Simulation summary

Formula, Case, Functional, Remark, eQV_zz/h at the ⁷⁵As nucleus [MHz], Asymmetry parameter of the electric-field-gradient (EFG) tensor, net spin within the atom's Voronoi cell [electrons], Spin-up minus spin-down s occupation in the atom's PAW sphere [electrons], p-orbital spin population in the atom's PAW sphere [electrons]
gallium monoarsenide, "Si substituting for Ga complexed with a vacancy on the Ga sublattice (SiGa–VGa), charge 0, spin 1, about C1 symmetry, nucleus: As with 3 Ga at 2.44 to 2.46 Å, 3.91 Å from the atom with the most spin", HSE, the ground state is unsure, 95.2, 0.09, 0.510, 0.020, 0.254